First-principles data

TASK run on L12 CrPt3, germanium-on-platinum substitution, 4.17% Ge doping finished: electronic DOS in a window of about ±0.4 eV centered on the Fermi energy = 0.974 states/eV per atom, spin polarization ratio near the Fermi energy = 53.25 %, total spin magnetic moment of the cell = 26.47 μ_B, maximum site-projected spin moment = 3.581 μ_B
r²SCAN run on ordered Hf0.75Zr0.25N in P-6m2, #187 finished: electronic DOS in a window of about ±0.4 eV centered on the Fermi energy = 0.233 states/eV per atom